Formula; System; Functional; Remark; Stable charge with the Fermi level at the VBM of In0.5Ga0.5As [e]; Stable charge with the Fermi level at the CBM of In0.5Ga0.5As [e]
a Ga dangling bond (backed by three As) with Si in place of the Ga near the interface of Al2O3 on In0.5Ga0.5As(110); 1.1 Å into the In0.5Ga0.5As from interface 1, the upper (110) face of In0.5Ga0.5As against Al2O3; DFT-r2SCAN; "one site in one model; shallow levels aren't counted"; 1; 0.00
an In vacancy near the interface of pseudomorphic In0.5Ga0.5As on InP(001); 5.1 Å into the In0.5Ga0.5As from interface 1, at a site bonded to 4 As; TASK; "one site in one model; shallow levels aren't counted; the defect moves or rebonds away from this site"; 1; -3